DFT results

When Li2TaNbO6 [R3] is calculated with LDA, the calculated smallest direct gap is 3.469 eV.

When Ga2Al2PSb3 [P-4m2, no. 115] is calculated with HSE06, the calculated smallest direct gap is 1.384 eV.